Calculated properties

When a neutral Cd interstitial in Sr2CdO3 [Imm2] (30-atom cell, from the pure elements) is calculated with MACE-MPA-0 (machine-learned potential) (remark: doubtful), the formation energy is 2.75 eV.